First-principles data

With PBE+D3(BJ), we obtain for a Sb(Se) center (next to 3 Ta) in TaWS2Se2 [P3m1, no. 156] (12.5% Sb-doped) a density of states within about 0.4 eV of the Fermi level of 0.304 states/eV per atom.

With AM05, we obtain for a neutral H(i) center in Tc2Al [I4/mmm, no. 139] (calculated in a cell of 27 atoms) a density of states within about 0.4 eV of the Fermi level of 0.455 states/eV per atom.

With GGA-PBEsol, we obtain for a neutral V(N) center (next to 1 Hf and 5 Ti) in HfTi2N3 [I4/mmm, no. 139] (calculated in a cell of 30 atoms) a density of states within about 0.4 eV of the Fermi level of 0.412 states/eV per atom.

With GGA-PBEsol, we obtain for perovskite-type LaRh3B (remark: doubtful) a density of states within about 0.4 eV of the Fermi level of 0.529 states/eV per atom.

Calculations on a neutral C(i) center in ordered TiSi0.5Ge0.5 [P-6m2, no. 187] (calculated in a cell of 36 atoms) with optB88-vdW yield a density of states within about 0.4 eV of the Fermi level of 0.576 states/eV per atom.

With GGA-PBE, we obtain for Sb substituting for Ir in IrO2 [P42/mnm] (1 in 8) a density of states within about 0.4 eV of the Fermi level of 0.422 states/eV per atom.

With GGA-PBEsol, we obtain for TiNbMoSi6 [P2] a density of states within about 0.4 eV of the Fermi level of 0.332 states/eV per atom.

With rev-vdW-DF2, we obtain for an As(S) center (site 2 of 3) in ZrTiS3Se [P3m1, no. 156] (1 out of 12) a density of states within about 0.4 eV of the Fermi level of 0.345 states/eV per atom.

Calculations on an As(Sn) center (8-fold site) in shandite Ni3Sn2S2 (12.5% As-doped) with GGA-PBEsol (remark: doubtful) yield a density of states within about 0.4 eV of the Fermi level of 0.472 states/eV per atom.

With optB88-vdW, we obtain for TaW3Se8 [Pmm2, no. 25] (remark: doubtful) a density of states within about 0.4 eV of the Fermi level of 0.260 states/eV per atom.

With vdW-DF-cx, we obtain for TiNbSi4 [Amm2] a density of states within about 0.4 eV of the Fermi level of 0.410 states/eV per atom.

With revTPSS, we obtain for GeSi2C2Sn [P3m1] a density of states within about 0.4 eV of the Fermi level of 0.128 states/eV per atom.

With PBE+D3(BJ), we obtain for a neutral V(Se) center (site 5 of 9) in Hf4ZrSe9Te [P3m1, no. 156] (calculated in a cell of 45 atoms) (remark: doubtful) a density of states within about 0.4 eV of the Fermi level of 0.234 states/eV per atom.

With PBE+D3(BJ), we obtain for a neutral V(Ti) center in TiPt2Se6 [P-3m1, no. 164] (calculated in a cell of 36 atoms) a density of states within about 0.4 eV of the Fermi level of 0.298 states/eV per atom.

Calculations on a neutral Si vacancy in LiRh2Si2 [P4/mbm] (30-atom cell) with DFT-LDA yield a density of states within about 0.4 eV of the Fermi level of 0.259 states/eV per atom.

With GGA-PBEsol, we obtain for a Co(Pt) center (site 2 of 2) in PdPt3Si4 [Amm2, no. 38] (16.7% Co-doped) a density of states within about 0.4 eV of the Fermi level of 0.154 states/eV per atom.

With DFT-LDA, we obtain for GeBiTe2 [R-3m, no. 166] a density of states within about 0.4 eV of the Fermi level of 0.498 states/eV per atom.

With DFT-LDA, we obtain for Si2CGe [R3m, no. 160] a density of states within about 0.4 eV of the Fermi level of 0.201 states/eV per atom.

With r²SCAN, we obtain for Ti5V3Si8 [Cmmm] a density of states within about 0.4 eV of the Fermi level of 0.609 states/eV per atom.

Calculations on RuCoIrNiSi8 [P2/m, no. 10] with GGA-PBEsol yield a density of states within about 0.4 eV of the Fermi level of 0.354 states/eV per atom.

With PBE+D3(BJ), we obtain for NbSnS3Se [P3m1] a density of states within about 0.4 eV of the Fermi level of 0.379 states/eV per atom, a shear modulus (Hill average) of 27.03 GPa, a Young's modulus (Hill average) of 66.72 GPa, an elastic constant C11 of 135.9 GPa, an elastic constant C12 of 32.87 GPa and an elastic constant C13 of 13.28 GPa.

Calculations on FeCu5PtNi [Amm2] with r²SCAN yield a density of states within about 0.4 eV of the Fermi level of 0.536 states/eV per atom, a spin polarisation near the Fermi level of -47.73 %, a largest spin moment on one atom of 3.228 μB and an energy of mixing from Fe6PtNi and Cu6PtNi in the P-6m2 structure of 20.98 meV/atom.

With GGA-PBE, we obtain for MnTaSe2Te2 [P-6m2, no. 187] (remark: not the ground state) a density of states within about 0.4 eV of the Fermi level of 0.540 states/eV per atom, a spin polarisation near the Fermi level of 13.76 % and a largest spin moment on one atom of 3.487 μB.

With GGA-PBE, we obtain for a neutral O vacancy (site 2 of 4) in Li3Ti8O16 [P-4m2] (27-atom cell) a density of states within about 0.4 eV of the Fermi level of 0.379 states/eV per atom.

Calculations on a P(Si) center (site 4 of 5) in ordered Sn0.375Si0.625 [P3m1, no. 156] (1 out of 20) with GGA-PBEsol (remark: doubtful) yield a density of states within about 0.4 eV of the Fermi level of 0.228 states/eV per atom.

With GGA-PBEsol, we obtain for ThCoSn [P-62m, no. 189] a density of states within about 0.4 eV of the Fermi level of 0.532 states/eV per atom.

Calculations on Y substituting for Sr in SrPd2As2 [I4/mmm] (1 in 5) with GGA-PBEsol yield a density of states within about 0.4 eV of the Fermi level of 0.394 states/eV per atom.

Calculations on Y3FeCu [P63/m, no. 176] with GGA-PBE yield a density of states within about 0.4 eV of the Fermi level of 1.072 states/eV per atom, a spin polarisation near the Fermi level of -10.41 % and a largest spin moment on one atom of 0.746 μB.

Calculations on a neutral Hf(Ti) center in Hf2ZrTi2N5 [C2/m, no. 12] (calculated in a cell of 30 atoms) with RPBE yield a density of states within about 0.4 eV of the Fermi level of 0.371 states/eV per atom.

Calculations on a neutral C interstitial in HfTa4C5 [Immm] (30-atom cell) with GGA-PBE yield a density of states within about 0.4 eV of the Fermi level of 0.280 states/eV per atom.

With GGA-PBE, we obtain for a Fe(Mo) center in body-centered cubic Mo (3.12% Fe-doped) a density of states within about 0.4 eV of the Fermi level of 0.677 states/eV per atom, a spin polarisation near the Fermi level of 3.46 %, a net spin moment of the cell of 2.997 μB and a largest spin moment on one atom of 2.493 μB.

With GGA-PBE, we obtain for a neutral V(O) center (next to 2 W) in WReO6 [P4/mmm, no. 123] (calculated in a cell of 32 atoms) a density of states within about 0.4 eV of the Fermi level of 0.267 states/eV per atom.